First-principles data

Task: estimate the r2SCAN with semicore states result for an In atom (bonded to 5 O at 2.07 to 2.19 Å) in amorphous InGaZnO4 of low density (5.53 g/cm³) (defect-free, quenched sample 3) (remark: such values missed their lab check, which had only other elements; a learned potential made the glass).
Answer: C_Q (e²qQ/h) of ¹¹⁵In 217 MHz